formula & case & functional & remark & Gibbs energy rise at 25 °C (between the two points that set ωB97M-V's barrier) [kJ/mol] \\
\hline
aqueous cleavage of the Si-B bond of SiH2(OH)-BH3⁻ (a cluster model of boron-doped silicon) by acid hydrolysis with H3O⁺ & reactants plus 3 explicit H2O, etchant conc. 1 M, direct non-adduct route & B3LYP-D4/C-PCM & this method missed its lab check; probably too high, as the hydronium must stay beside the bond & 58.7 \\
cleavage of the Si–N bond of the silicon nitride cluster model Si(OH)$_3$-NH$_2$ by HF in aqueous solution & cluster-continuum, 1 added explicit waters, etchant at 1 M, addition–elimination via an adduct & B3LYP-D4/C-PCM & this method missed its lab check; another of the molecules may react from a side branch more easily; ωB97M-V's Si-N barriers are far below those from measured etch rates & 27.4 \\
Si-N bond-breaking reaction in wet etching of silicon nitride (modeled as a Si(NHSiH$_3$)(OH)$_2$-NHSiH$_3$ cluster) by aqueous HF$_2$⁻ with NH$_4$⁺ & explicit solvation by 3 extra waters, 1 molar etchant in preassociated form, associative channel & B3LYP-D4/C-PCM & this method missed its lab check; ωB97M-V's Si-N barriers are far below those from measured etch rates & 59.1 \\
aqueous oxidation of the Ge-Ge bond of Ge(OGeH3)2(GeH3)-GeH3 (a cluster model of germanium under its native oxide) by HO2⁻ & with 3 extra water molecules treated explicitly, 1 mol L⁻¹ etchant, oxidation via a multistep mechanism & B3LYP-D4/C-PCM & this method missed its lab check; ωB97M-V's barriers for Ge and SiGe are far above those from measured etch rates & 61.6 \\
the aqueous cleavage of the Si-O bond of SiH(GeH3)2-OH (a cluster model of SiGe) by acid hydrolysis with H3O⁺ & 3 further explicit waters, etchant at 1 mol/L, associative path & B3LYP-D4/C-PCM & this method missed its lab check; probably too high, as the hydronium must stay beside the bond & 59.7 \\
aqueous Mo-O scission with HF$_2$⁻ as the etching species (MoO$_2$(OH)-OMoO$_2$OH cluster for MoO$_3$) & no extra explicit waters, [etchant] = 1 mol/L, route where the incoming group first coordinates the metal & B3LYP-D4/C-PCM & this method missed its lab check; another path, with a much lower barrier, may be taken instead; the metal has fewer neighbors than in many solids, so may react far more easily than its film; the metal may hold too few waters; with so few waters the barrier may be far off; ωB97M-V's barriers on metals are below measured ones; forms with a further bridge, which can be much lower, were left out & 19.7 \\
Si(GeH$_3$)(SiH$_3$)(OH)–GeH$_3$ + H2O (aqueous Si–Ge cleavage, SiGe cluster model) & model with 3 extra explicit waters, reacting directly in pure water without forming an adduct & B3LYP-D4/C-PCM & this method missed its lab check; ωB97M-V's barriers for Ge and SiGe are far above those from measured etch rates & 99.7 \\
aqueous oxidation of the Si-B bond of SiH2(OH)-BH3⁻ (a cluster model of boron-doped silicon) by peracetic acid with HF & 3 extra waters included explicitly, relative to the preassociated etchant at 1 M, single-step oxidation path & B3LYP-D4/C-PCM & this method missed its lab check; another of the molecules may react from a side branch more easily & 71.2 \\
wet-etch reaction in which aqueous F⁻ breaks the Ge-H bond of a Ge(GeH$_3$)(SiH$_3$)$_2$-H cluster modeling SiGe & reactants plus 3 explicit H2O, etchant conc. 1 M, direct non-adduct route & B3LYP-D4/C-PCM & this method missed its lab check; ωB97M-V's barriers for Ge and SiGe are far above those from measured etch rates & 181.4 \\
reaction of H$_3$PO$_4$ with Si(OH)$_3$–OSi(OH)$_3$ (model compound for SiO$_2$) that cleaves the Si–O linkage in aqueous solution & no added explicit waters, c(etchant) = 1 mol dm⁻³, via an associative pathway & B3LYP-D4/C-PCM & this method missed its lab check & 102.6 \\
the aqueous cleavage of the Si-O bond of Si(OH)2F-OSi(OH)3 (a cluster model of SiO2) by acid hydrolysis with H3O⁺ & 4 further explicit waters, etchant at 1 mol/L, associative path & B3LYP-D4/C-PCM & this method missed its lab check; probably too high, as the hydronium must stay beside the bond & 60.7 \\
Sc–O scission reaction between HCl and a water-solvated scandium silicate cluster (Sc(OH)$_2$(H$_2$O)-OSi(OH)$_3$) & route starting with metal binding of the new group, in 1 M pre-associated etchant with 3 extra explicit solvent waters & B3LYP-D4/C-PCM & this method missed its lab check; the metal has fewer neighbors than in many solids, so may react far more easily than its film; the metal may hold too few waters; ωB97M-V's barriers on metals are below measured ones; forms with a further bridge, which can be much lower, were left out & 55.3 \\
reaction of HF with Si(GeH$_3$)(SiH$_3$)(OH)–GeH$_3$ (model compound for SiGe) that cleaves the Si–Ge linkage in aqueous solution & 3 additional explicit water molecules, 1 M etchant, associative mechanism & B3LYP-D4/C-PCM & this method missed its lab check; ωB97M-V's barriers for Ge and SiGe are far above those from measured etch rates & 85.9 \\
reaction in water in which HO$_2$⁻ retains its O–O bond while cleaving the Si–O bond of a Si(OH)F$_2$-OSi(OH)$_3$ cluster used to model SiO$_2$ & 3 additional explicit water molecules, 1 M etchant, associative mechanism & B3LYP-D4/C-PCM & this method missed its lab check & 80.4 \\
the aqueous cleavage of the Ge-Ge bond of Ge(OH)2-Ge on an edge of a ten-atom cage cut from germanium and capped with H, as on a (100) face (a cluster model of germanium) by water & 3 further explicit waters, in pure water, direct path with no adduct & B3LYP-D4/C-PCM & this method missed its lab check; rough, as its top isn't a saddle; ωB97M-V's barriers for Ge and SiGe are far above those from measured etch rates & 139.1 \\
HF-induced splitting of GaF$_2$(H$_2$O)-OGa(OH)$_2$(H$_2$O) (Ga$_2$O$_3$ model cluster) at its Ga–O bond with H$_3$O⁺ as co-reactant under aqueous conditions & route starting with metal binding of the new group, in 1 M pre-associated etchant with 3 extra explicit solvent waters & B3LYP-D4/C-PCM & this method missed its lab check; the metal has fewer neighbors than in many solids, so may react far more easily than its film; the metal may hold too few waters; ωB97M-V's barriers on metals are below measured ones; forms with a further bridge, which can be much lower, were left out & 41.6 \\
aqueous cleavage of the Si-O bond of Si(OH)3-OH by acetic acid & 3 additional explicit water molecules, 1 M etchant, associative mechanism & B3LYP-D4/C-PCM & this method missed its lab check; rough, as its top isn't a saddle & 56.9 \\
aqueous H$_2$O$_2$ + HCl oxidation of the Si–H bond of SiH$_3$-H & 3 extra waters included explicitly, relative to the preassociated etchant at 1 M, single-step oxidation path & B3LYP-D4/C-PCM & this method missed its lab check & 135.1 \\
ZrF$_3$–OZr(OH)$_3$ + H$_3$O⁺(aq) (Zr–O acid hydrolysis, ZrO$_2$ cluster model) & 3 additional explicit water molecules, 1 M etchant, hydrolysis & B3LYP-D4/C-PCM & this method missed its lab check; the metal has fewer neighbors than in many solids, so may react far more easily than its film; the metal may hold too few waters; ωB97M-V's barriers on metals are below measured ones; forms with a further bridge, which can be much lower, were left out & 54.2 \\
the aqueous oxidation of the Si-Si bond of SiH(SiH3)2-SiH3 (a cluster model of silicon) by H2O2 & 6 further explicit waters, etchant at 1 mol/L, multistep oxidation & B3LYP-D4/C-PCM & this method missed its lab check & 118.3 \\
Si–C bond cleavage in the low-k organosilicate cluster model Si(OSiH$_3$)$_2$(OH)–CH$_3$ by OH⁻ with N(CH$_3$)$_4$⁺ in aqueous solution & explicit solvation by 3 extra waters, 1 molar etchant in preassociated form, associative channel & B3LYP-D4/C-PCM & this method missed its lab check; B3LYP-D4 and ωB97M-V disagree, so the saddle may be misplaced & 175.0 \\
Ge–O bond cleavage in Ge(SiH$_3$)$_3$-OH (a cluster model of SiGe) by F⁻ in aqueous solution & 3 additional explicit water molecules, 1 M etchant, associative mechanism & B3LYP-D4/C-PCM & this method missed its lab check; rough, as its top isn't a saddle & 81.6 \\
aqueous In-P scission with OH⁻ as the etching species (In(OH)$_2$(H$_2$O)-PH$_2$ cluster for InP) & 2 additional explicit water molecules, 1 M etchant, hydrolysis & B3LYP-D4/C-PCM & this method missed its lab check; the metal has fewer neighbors than in many solids, so may react far more easily than its film; the metal may hold too few waters; ωB97M-V's barriers on metals are below measured ones & 130.1 \\
oxidation of the Si–Ge bond in SiGe (modeled by the cluster SiH$_3$-GeH$_3$) by H$_2$O$_2$ combined with NH$_3$ in aqueous solution & 3 more explicit waters, c(etchant) = 1 mol/L, etchant preassembled, oxidation in multiple steps & B3LYP-D4/C-PCM & this method missed its lab check; ωB97M-V's barriers for Ge and SiGe are far above those from measured etch rates & 82.9 \\
aqueous etching reaction in which HF acts with HCl to split the Si–N bond of Si(NHSiH$_3$)(NH$_2$)$_2$-NHSiH$_3$ (a model cluster for Si3N4) & explicit solvation by 3 extra waters, 1 molar etchant in preassociated form, associative channel & B3LYP-D4/C-PCM & this method missed its lab check; probably overstates the barrier, as another protonated group would leave first; ωB97M-V's Si-N barriers are far below those from measured etch rates & 57.8 \\
aqueous In-As scission with OH⁻ as the etching species (In(OH)$_2$(H$_2$O)-AsH$_2$ cluster for InAs) & 6 additional explicit water molecules, 1 M etchant, hydrolysis & B3LYP-D4/C-PCM & this method missed its lab check; the metal has fewer neighbors than in many solids, so may react far more easily than its film; the metal may hold too few waters; ωB97M-V's barriers on metals are below measured ones & 119.2 \\
aqueous Si-Ge scission with NH$_2$O⁻ as the etching species (Si(OH)$_3$-GeH$_3$ cluster for SiGe) & 3 additional explicit water molecules, 1 M etchant, associative mechanism & B3LYP-D4/C-PCM & this method missed its lab check; ωB97M-V's barriers for Ge and SiGe are far above those from measured etch rates & 59.4 \\
the aqueous cleavage of the Si-C bond of Si(OH)3-CH3 (a cluster model of a low-k organosilicate) by water & 2 further explicit waters, in pure water, direct path with no adduct & B3LYP-D4/C-PCM & this method missed its lab check & 228.9 \\
HF-induced splitting of Ti(OH)$_2$F-OTi(OH)$_3$ (TiO$_2$ model cluster) at its Ti–O bond with H$_3$O⁺ as co-reactant under aqueous conditions & route starting with metal binding of the new group, in 1 M pre-associated etchant with 3 extra explicit solvent waters & B3LYP-D4/C-PCM & this method missed its lab check; the metal has fewer neighbors than in many solids, so may react far more easily than its film; the metal may hold too few waters; ωB97M-V's barriers on metals are below measured ones; forms with a further bridge, which can be much lower, were left out & 42.6 \\
Si-N bond breaking by 2 HF (aqueous, Si3N4 cluster model SiH(OH)$_2$-NHSiH$_3$) & explicit solvation by 3 extra waters, 1 molar etchant in preassociated form, associative channel & B3LYP-D4/C-PCM & this method missed its lab check; ωB97M-V's Si-N barriers are far below those from measured etch rates & 42.1 \\
Hf(OH)$_3$–OHf(OH)$_3$ + H2O (aqueous Hf–O cleavage, HfO$_2$ cluster model) & 4 extra explicit H2O, pure water, hydrolysis reaction & B3LYP-D4/C-PCM & this method missed its lab check; the metal has fewer neighbors than in many solids, so may react far more easily than its film; the metal may hold too few waters; ωB97M-V's barriers on metals are below measured ones; forms with a further bridge, which can be much lower, were left out & 65.4 \\
aqueous cleavage of the Si-Si bond of Si(OH)3-SiH2PH2 (a cluster model of phosphorus-doped silicon) by F⁻ & 3 additional explicit water molecules, 1 M etchant, associative mechanism & B3LYP-D4/C-PCM & this method missed its lab check & 68.0 \\